Calculated properties

r2SCAN meta-GGA predicts that RbTaSI3Cl [P1, no. 1] has a Debye temperature ΘD from the average sound velocity of 101.6 K.
MACE-MPA-0 (machine-learned potential) predicts that Ga2AlP2N [Imm2, no. 44] has a Debye temperature ΘD from the average sound velocity of 455.7 K.
DFT (PBEsol) predicts that magnesium niobate [C2/m, no. 12] has a Debye temperature ΘD from the average sound velocity of 460.6 K.
DFT (PBEsol) predicts that RuCoGa2 [P4/mmm, no. 123] has a Debye temperature ΘD from the average sound velocity of 466.8 K.
DFT (PBEsol) predicts that HgAlSeI [P3m1, no. 156] (remark: doubtful: it relaxed to a cell whose proportions differ from the given one's by over 8%) has a Debye temperature ΘD from the average sound velocity of 138.0 K.
rev-vdW-DF2 gives CaLi2S2 [P-3m1, no. 164] a Debye temperature ΘD from the average sound velocity of 517.9 K.
DFT (PBEsol) gives AlHfTaO6 [P42nm] a Debye temperature ΘD from the average sound velocity of 563.0 K.
DFT (PBEsol) gives PbMgSeTe [R3m, no. 160] a Debye temperature ΘD from the average sound velocity of 218.5 K.
DFT (PBEsol) predicts that cotunnite-type PbBr2 [Pnma] (at 4 GPa) has a Debye temperature ΘD from the average sound velocity of 155.5 K.
DFT (PBEsol) gives Mg2AlSn [I4/mmm, no. 139] a Debye temperature ΘD from the average sound velocity of 275.5 K.
SevenNet-l3i5 (machine-learned potential) predicts that LaNi2Ga5 [Immm] has a Debye temperature ΘD from the average sound velocity of 235.0 K.
PET-OMAD-S (machine-learned potential) predicts that In5GaAs2P4 [C2, no. 5] has a Debye temperature ΘD from the average sound velocity of 278.7 K.
DFT (PBEsol) predicts that TaRhAl [Imma, no. 74] has a Debye temperature ΘD from the average sound velocity of 394.8 K.
HSE06 hybrid DFT gives AgCu [R-3m, no. 166] a Debye temperature ΘD from the average sound velocity of 251.7 K.
DFT (PBEsol) predicts that ordered LiSn0.5Ge0.5Br3 [R3, no. 146] has a Debye temperature ΘD from the average sound velocity of 144.3 K.
GFN1-xTB (tight binding) predicts that Al3P2As [Imm2] has a Debye temperature ΘD from the average sound velocity of 423.8 K.
DFT (PBEsol) gives K2AuF [R-3m, no. 166] a Debye temperature ΘD from the average sound velocity of 153.7 K.
DFT (PBEsol) predicts that Rb4MgP2 [R-3m, no. 166] has a Debye temperature ΘD from the average sound velocity of 158.5 K.
DFT (PBEsol) predicts that NbNiGe [F-43m] has a Debye temperature ΘD from the average sound velocity of 401.7 K.
DFT (PBEsol) predicts that KNaAsH [P3m1] has a Debye temperature ΘD from the average sound velocity of 219.8 K.
MACE-MPA-0 (machine-learned potential) gives ordered Cd0.5Hg0.25Zn0.25S [Pmm2, no. 25] a Debye temperature ΘD from the average sound velocity of 213.2 K.
DFT (PBEsol) predicts that calcium pyrovanadate [C2/m, no. 12] has a Debye temperature ΘD from the average sound velocity of 429.2 K.
PET-MAD-S 1.6 (machine-learned potential) gives B3N2P [Imm2, no. 44] a Debye temperature ΘD from the average sound velocity of 1394 K.
DFT (PBEsol) predicts that α-tin monosulfide (remark: doubtful: it relaxed to a cell whose proportions differ from the given one's by over 8%) has a Debye temperature ΘD from the average sound velocity of 247.6 K. In experiments on SnS (Pnma), the Debye temperature is 270 K (orthorhombic, 80 K).
DFT (PBEsol) predicts that BaSrZn [F-43m] has a Debye temperature ΘD from the average sound velocity of 121.2 K.
DFT (PBEsol) predicts that CdBeSSe [P-4m2] has a Debye temperature ΘD from the average sound velocity of 303.1 K.
DFT (PBEsol) gives RhCu2In [P4/mmm, no. 123] a Debye temperature ΘD from the average sound velocity of 362.8 K.
MACE-MPA-0 (machine-learned potential) predicts that MnCo2Ni2 [C2/m, no. 12] has a Debye temperature ΘD from the average sound velocity of 488.9 K.
DFT (PBEsol) gives ordered ZnS0.2Se0.6Te0.2 [R3m, no. 160] a Debye temperature ΘD from the average sound velocity of 272.5 K.
DFT (PBEsol) predicts that KMgTeI [P3m1] has a Debye temperature ΘD from the average sound velocity of 153.4 K.
DFT (PBEsol) gives Pb2AlTaO6 [P4/mmm, no. 123] a Debye temperature ΘD from the average sound velocity of 481.8 K.
HISS predicts that VRuNi2 [P4/mmm, no. 123] has a Debye temperature ΘD from the average sound velocity of 525.2 K.